Crystal; System; Functional; Remark; Result
clean SrO-terminated (001) surface of tetragonal SrTiO3; "etch step *OH + *OH → *O + H2O(g) (H2O forming from OH and a neighbouring OH; once the site has reacted with 2 HCl), lateral cell area of 1.21 nm²"; RPBE//r2SCAN+rVV10; "not checked against measurements; a higher saddle may lie on the way; the initial surface may have a lower form; the saddle covers only a later part of the step"; "activation barrier 0.33 eV; overall barrier (largest rise from any state to a later one, desorption included) 0.91 eV"
bare TiN(100); "reaction BuSH → SBu* + H* (by S-H scission, with the H going to the surface's N; BuSH = butanethiol), 1.16 nm² cell"; optB88-vdW//r2SCAN+rVV10; r2SCAN+rVV10 missed its lab check on barriers; "activation barrier (from the adsorbed state) 0.36 eV; transition-state energy (relative to the separated reactants) -0.71 eV"
(OH + H)/Si0.5Ge0.5(100) (one Si–OH and one Ge–H per dimer, alternate sides of the row); etch step (*Ge)(*GeH)(*Si)Si(OH) + HF(g) + HF(g) → (*Ge)(*Si)SiF(OH) + *GeH2 + HF(g) (HF breaking the Si-Ge dimer bond, with a second HF as the proton's relay), reactant geometry at Si: r(Si–O) = 1.66, r(Si–Si) = 2.36, r(Si–Ge) = 2.40 and 2.46 Å, scissile bond 2.46 Å, A_cell = 1.22 nm²; r2SCAN+rVV10; "this method missed its lab check on barriers; one random arrangement of the alloy"; "activation barrier (from the adsorbed state) 1.31 eV; transition-state energy (relative to the separated reactants) 0.08 eV; reverse barrier (from the adsorbed products) 2.07 eV"
2×2 Ga adatom structure of clean GaN(000-1); "reaction CH4(g) → CH3* + H* (dissociative adsorption; CH3 goes to the Ga adatom and H to the N rest atom) at an adatom and the nearest rest atom (bare Ga and bare N), 1.05 nm² slab cell"; rev-vdW-DF2//r2SCAN+rVV10; r2SCAN+rVV10 missed its lab check on barriers; "activation barrier (from the adsorbed state) 0.96 eV; transition-state energy (relative to the separated reactants) 0.83 eV; reverse barrier 3.15 eV; overall barrier (largest rise from any state to a later one) 0.96 eV"
otherwise H-covered 4H-SiC(0001) with bilayer steps; reaction SiH2(g) + CH3* → CH2(SiH3)* (insertion in a surface bond) at a surface C atom at a step's edge, a neighbouring C bears H, 2.62 nm² cell; rev-vdW-DF2//r2SCAN+rVV10; not checked against measurements; "activation barrier (from the adsorbed state) 1.04 eV; reverse barrier 2.53 eV"
Si(100)-(2×1):H with one H per dimer atom; "etch step (*Si)SiH3 → *SiH + SiH2(g) (SiH2 leaving; once the site has reacted with 2 H2), periodic slab with a lateral area of 1.18 nm²"; HSE06-D3(BJ)//r2SCAN+rVV10 with a CCSD(T) cluster correction; "r2SCAN+rVV10 missed its lab check on barriers; a lower path may exist; the products lie above the transition state; the saddle covers only part of the step"; "activation barrier 1.82 eV; overall barrier (largest rise from any state to a later one, desorption included) 2.63 eV"
dehydrated amorphous SiO2 with 1.4 free OH groups per nm² and strained, exposed Si atoms; reaction SiCl4 → SiCl3* + Cl*, lateral cell area: 1.45 nm²; rev-vdW-DF2//r2SCAN+rVV10; "r2SCAN+rVV10 missed its lab check on barriers; one patch of a glass that a learned potential made; the slab has a lower form"; "activation barrier (from the adsorbed state) 0.98 eV; transition-state energy (relative to the separated reactants) 0.50 eV"
amorphous Ta2O5 with 4.7 OH per nm²; reaction HfCp2Cl2 → HfC10H10Cl* + Cl* (HfCp2Cl2 = dichlorobis(cyclopentadienyl)hafnium), 1.27 nm² cell; ωB97M-V//r2SCAN+rVV10; "r2SCAN+rVV10 missed its lab check on barriers; one patch of a glass that a learned potential made; the slab has a lower form"; "activation barrier (from the adsorbed state) 0.71 eV; transition-state energy (relative to the separated reactants) -0.89 eV"
Cu2O(100) with a bridging OH density of 5.6 nm⁻², as a model of the native oxide on Cu; "reaction O-[C3H9Si]* + MoCl5 → O-MoCl4* + [C3H9Si]Cl at a full inhibitor layer of (dimethylamino)trimethylsilane (bound by SiMe3(NMe2) + H* → SiC3H9* + C2H7N; 2.8 per nm²), lateral cell area: 1.43 nm²"; r2SCAN+rVV10; "not checked against measurements; an unconfirmed saddle; its electronic state is in doubt; the adsorbed precursor is ionized, so this holds only at about one per cell"; activation barrier (from the adsorbed state) 2.30 eV
amorphous Al2O3 surface with an OH density of 7.2 nm⁻²; "reaction [C6H5N]H* + Ru(EtCp)2 → [C6H5N]Ru(EtCp)* + EtCpH (Ru(EtCp)2 = bis(ethylcyclopentadienyl)ruthenium) at a full inhibitor layer of aniline (bound by aniline + OH* → C6H6N* + H2O; 4.5 per nm²), less one molecule per cell,, lateral cell area: 1.11 nm²"; rev-vdW-DF2//r2SCAN+rVV10; "not checked against measurements; a higher saddle may lie on the way; crowded by its periodic images; one patch of a glass that a learned potential made; the slab has a lower form"; activation barrier (from the adsorbed state) 3.94 eV
clean tungsten (110) surface; "reaction C2F3O* → CF3* + CO* at a full inhibitor layer of CF3COOH (bound by CF3COOH → C2OF3* + O* + ½ H2; 3.4 per nm²), lateral cell area: 1.48 nm²"; RPBE//r2SCAN+rVV10; r2SCAN+rVV10 missed its lab check on layers' densities and losses; activation barrier 1.82 eV
β-ZrF4(100) slab; ligand transfer F* + SiCl(CH3)3 → Cl* + SiF(CH3)3, which hands Cl to a top Zr atom (originally bonded to 6 F), lateral cell area of 1.54 nm²; r2SCAN+rVV10; "this method missed its lab check on barriers; a lower path may exist"; "activation barrier (from the adsorbed state) 1.00 eV; transition-state energy (relative to the separated reactants) -0.05 eV; reverse barrier (from the adsorbed products) 0.97 eV; overall barrier (largest rise from any state to a later one, desorption included) 1.00 eV"
(110)-oriented germanium in which every top surface atom carries one H atom; etch step (*Ge)(*GeH)2GeH + HF(g) → (*GeH)2GeHF + *GeH (HF breaking the Ge-Ge back bond), periodic slab with a lateral area of 1.36 nm²; HSE06-D3(BJ)//r2SCAN+rVV10; r2SCAN+rVV10 missed its lab check on barriers; "activation barrier (from the adsorbed state) 1.86 eV; transition-state energy (relative to the separated reactants) 1.73 eV; reverse barrier 1.34 eV"
hydroxylated hexagonal La2O3(0001), with 10.0 OH per nm²; reaction HfCl4 → HfCl3* + Cl*, 1.20 nm² cell; r2SCAN+rVV10; "this method missed its lab check on barriers; includes a rearrangement of the surface; other bonds change too; the slab has a lower form; the surface has many forms, and lower ones may exist"; activation barrier (from the adsorbed state) 0.74 eV
LiF (100) surface; ligand transfer F* + AlCl(CH3)2 → CH3* + AlFCl(CH3), which hands CH3 to a top Li atom (originally bonded to 5 F), lateral cell area of 1.18 nm²; RPBE//r2SCAN+rVV10; "r2SCAN+rVV10 missed its lab check on barriers; a higher saddle may lie on the way; a lower path may exist"; "activation barrier (from the adsorbed state) 2.28 eV; transition-state energy (relative to the separated reactants) 1.82 eV; reverse barrier (from the adsorbed products) 0.78 eV; overall barrier (largest rise from any state to a later one, desorption included) 2.28 eV"
non-crystalline HfF4; ligand transfer F* + Al(CH3)3 → CH3* + AlF(CH3)2, which hands CH3 to a top Hf atom (originally bonded to 6 F), lateral cell area of 1.39 nm²; RPBE//r2SCAN+rVV10; "r2SCAN+rVV10 missed its lab check on barriers; a higher saddle may lie on the way; a lower path may exist; one site of one small amorphous model"; "activation barrier (from the adsorbed state) 0.06 eV; transition-state energy (relative to the separated reactants) -0.26 eV; reverse barrier (from the adsorbed products) 0.24 eV; overall barrier (largest rise from any state to a later one, desorption included) 0.64 eV"
H-precovered Si0.75Ge0.25(001)-(2×1), reaction site excepted; reaction Cl* + H* → HCl(g) (recombinative desorption) at the two atoms of one dimer (Si-Cl and Si-H), 2.41 nm² slab cell; rev-vdW-DF2//r2SCAN+rVV10; "r2SCAN+rVV10 missed its lab check on barriers; no saddle was found; one random arrangement of the alloy"; activation barrier 2.77 eV
HfO2(001) (monoclinic phase, bare surface); etch step Br2(g) → Br (on 1 Hf and 1 O) + Br (on 2 Hf) (Br2 breaking its Br-Br bond), lateral cell area of 1.06 nm²; RPBE//r2SCAN+rVV10; "not checked against measurements; a higher saddle may lie on the way; the saddle covers only a later part of the step; the surface is metastable, as it has a lower form"; "activation barrier (from the adsorbed state) 0.38 eV; transition-state energy (relative to the separated reactants) 0.04 eV"
hydroxylated m-ZrO2(-111) with 4.5 bridging OH/nm²; reaction Ru(PhEt)(Et-chd) → Ru(PhEt)* + Et-chd (Ru(PhEt)(Et-chd) = (1-ethyl-1,4-cyclohexadiene)(ethylbenzene)ruthenium), lateral cell area: 1.33 nm²; r2SCAN+rVV10; "this method missed its lab check on barriers; a lower path may exist; a structure isn't fully relaxed"; "activation barrier (from the adsorbed state) 2.22 eV; transition-state energy (relative to the separated reactants) 1.09 eV"
hydrogenated amorphous silicon carbonitride (SiCN:H) with 39% H (modelled as Si36N22C28H54); reaction Si-N + HBr → Si-Br + H-N of one molecule with one Si-N bond, at one 1.76 Å bond picked as typical, with the attacked Si bonded to 1 H, 1 N and 2 C, and the leaving N to 3 Si at angles of 106° and 117° to the bond; r2SCAN on r2SCAN+rVV10 geometries; "barely checked against measurements; the glass is a bond-switching model; probably about 0.2 eV too low, to judge by coupled cluster on molecules; the highest of 2 saddles; next to no barrier is left with zero-point energy"; activation barrier (from the molecule's lowest state beside the bond) 0.01 eV
NH2/NH-terminated β-Si3N4(0001) (6.0 NH2/nm², 6.0 NH/nm²); "etch step (*N)2SiF2 + HF(g) + MeOH(g) → (*N)SiF3 + *NH + CH3OH(g) (HF breaking the Si-N back bond, with MeOH as the proton's relay; once the site has reacted with 1 HF; the site also has a dative bond to *NH2), periodic slab with a lateral area of 1.50 nm²"; RPBE//r2SCAN+rVV10; "r2SCAN+rVV10 missed its lab check on barriers; a lower adsorbed state, with the proton already passed, may exist; a lower path may exist"; activation barrier (from the adsorbed state) 1.75 eV
adsorbate-free Al(111); reaction Mo(CO)6 → Mo(CO)5* + CO* (dissociative adsorption), 1.10 nm² slab cell; r2SCAN+rVV10; this method missed its lab check on barriers; "activation barrier (from the adsorbed state) 0.77 eV; transition-state energy (relative to the separated reactants) 0.41 eV; reverse barrier 1.03 eV; overall barrier (largest rise from any state to a later one) 0.77 eV"
Mo(110) whose terrace holds 0.9 I atoms per nm²; etch step *Mo + *I → MoI(g) (the Mo is an adatom, and takes I from the terrace), lateral cell area of 1.12 nm²; rev-vdW-DF2//r2SCAN+rVV10; not checked against measurements; "activation barrier 0.27 eV; reverse barrier (from the adsorbed products) 0.13 eV"
bare Cu(110); reaction MoCl5 → MoCl4* + Cl* (dissociative adsorption), 1.08 nm² cell; rev-vdW-DF2//r2SCAN+rVV10; r2SCAN+rVV10 missed its lab check on barriers; "activation barrier (from the adsorbed state) 0.21 eV; transition-state energy (relative to the separated reactants) -3.62 eV; reverse barrier 0.60 eV"